tetragonal SnSi2CGe2 [I-4m2, No. 119] / DFT-PBEsol / lowest optical phonon at the zone centre (negative if imaginary) 42.21 cm⁻¹
tetragonal NiLa2S4 [I4/mmm, No. 139] / DFT-PBE / lowest optical phonon at the zone centre (negative if imaginary) 59.91 cm⁻¹
TaVN2 [Imm2] / DFT-PBEsol / lowest optical phonon at the zone centre (negative if imaginary) 285.8 cm⁻¹
orthorhombic NiCoGeSi [Pmn21, No. 31] / PET-OMat-S (machine-learned potential) / lowest optical phonon at the zone centre (negative if imaginary) 124.5 cm⁻¹
monoclinic Al3Cu4 [C2/m, No. 12] / EAM (force field) / lowest optical phonon at the zone centre (negative if imaginary) 108.8 cm⁻¹
rhombohedral NaSbSeTe [R3m, No. 160] / MACE-MPA-0 (machine-learned potential) / lowest optical phonon at the zone centre (negative if imaginary) 68.10 cm⁻¹
orthorhombic Hg5Se2Te3 [Imm2, No. 44] / Stillinger-Weber (force field) / lowest optical phonon at the zone centre (negative if imaginary) 33.28 cm⁻¹
Ti2WGe6 [C222] / PET-MAD-S 1.6 (machine-learned potential) / lowest optical phonon at the zone centre (negative if imaginary) 111.9 cm⁻¹